Calculated properties

Q: What does B3LYP-D4/C-PCM give for transition state 1 in the aqueous-phase Ga–P scission of the GaP model cluster Ga(OH)2(H2O)-PH2 by HF (3 further explicit waters, etchant at 1 mol/L, direct path with no adduct; at this point: H transfer)?
A: The Ga-P distance (bond to the leaving group) is 2.364 Å and the magnitude of the imaginary frequency is 807 cm-1.